Simulation summary

| compound | symmetry | case | functional | result |
|---|---|---|---|---|
| MnFeB2 | P2_1/m | - | r²SCAN | density 6.67 g/cm3; E_hull (compound itself excluded from the hull) 23 meV/atom; cohesive energy of the solid 5.43 eV atom⁻¹; electronic density of states at the Fermi level N(EF) 0.41 per eV per atom |
| Ag2SnSeS2 | Imm2 | start: HSE06 | GW (G₀W₀@HSE06) | calculated Eg 0.73 eV |